With hybrid DFT (HSE06), we obtain for H at an interstitial site neighboring O at an interstitial site in β-silicon nitride (charge 0, spin 1/2, about C1 symmetry, nucleus: O with 1 H at 0.97 Å, part of the defect and with the most spin) (remark: this charge is never the stable one) an isotropic part of the ¹⁷O hyperfine tensor of -57.4 MHz, a ¹⁷O anisotropic HFCC A_aniso (A∥ = A_iso + 2A_aniso) of -105 MHz, an oxygen-17 quadrupole coupling constant (QCC) of 10.8 MHz, a quadrupolar asymmetry parameter ηQ of 0.36, a ∫(ρ↑ − ρ↓) dV over the atom's Voronoi cell of 0.596 electrons and a local s-channel spin population (PAW-sphere projection) of 0.011 electrons. With rev-vdW-DF2, we obtain for CH3CHCH(ads) → CH3CHC(ads) + H(ads) on Al-terminated Al3Ti(110) (remark: not checked against measurements) a ΔEr (each adsorbed species calculated separately) of 0.06 eV. Calculations on the ligand transfer O* + BF3 → O-BF2* + F*, which hands F to a top Hf atom (originally bonded to 6 O) on clean monoclinic HfO2(-111) surface (cell area 1.31 nm²) with HSE06-D3(BJ)//r2SCAN+rVV10 (remark: not checked against measurements; a higher saddle may lie on the way; the saddle covers only a later part of the step) yield an intrinsic barrier from the adsorbed state of 0.43 eV and a saddle-point energy relative to the separated reactants of -2.00 eV. With rev-vdW-DF2, we obtain for the reaction Mo((CH3)3CNH2)N* → MoN* + (CH3)3CNH2* on Mo/N-terminated β-Mo2N(001) (remark: this method missed its lab check; the saddle has no imaginary mode on a rigid slab; an earlier saddle may be higher; the saddle is mainly another motion than the bond's breaking) a reaction barrier measured from the adsorbed reactant of 0.50 eV. Calculations on monoclinic (P21/c) ZrO2 with Mg on 9.38% of the cation sites and compensating vacancies on 4.69% of the O sites (stress-free, one quasi-random Zr29Mg3O61 cell) with HSE06 on r2SCAN+rVV10 geometries (remark: not checked against measurements) yield a calculated electronic band gap (counting any defect levels) of 5.08 eV. With non-spin-polarized r2SCAN+rVV10//rev-vdW-DF2 in VASP, we obtain for splitting of SiH(CH3)2* into co-products SiHCH3* and CH3* on the (0001) face of ruthenium (remark: the same calculation in rev-vdW-DF2 missed its lab check; these minima needn't be the lowest) an activation barrier of the forward step, referenced to the local minimum just before the saddle point of 0.355 eV and a barrier of the reverse reaction from the nearest minimum on the product side of the transition state of 0.447 eV. With r2SCAN on r2SCAN+rVV10 geometries, we obtain for Zr on the Hf sublattice at the 180° domain boundary on (010) in polar orthorhombic Hf0.5Zr0.5O2 (Pca2_1, No. 29) (with the tetragonal pattern kept and the polar layers in register, cations ordered in planes that alternate along c, at +1% biaxial strain across the polar axis, charge 0, defect at (0, 0, 0) of the non-polar parent's cell, one defect per 53 Å² of wall) (remark: not checked against measurements) a defect–domain-wall binding energy (positive = attractive) of 0.018 eV and a magnitude of ΔE between the domains on either side of the wall of 0.001 eV. Calculations on the reaction Si-O + CH3OH → Si-OCH3 + H-O of one molecule with one Si-O bond in SiO2 (amorphous) (for the bond with the lowest-energy transition state found) with PBE0-D3(BJ) on r2SCAN+rVV10 geometries (remark: barely checked against measurements; a learned potential made the glass; probably about 0.2 eV too low, to judge by coupled cluster on molecules) yield a ΔE‡ relative to the molecule's lowest minimum beside the bond of 0.50 eV.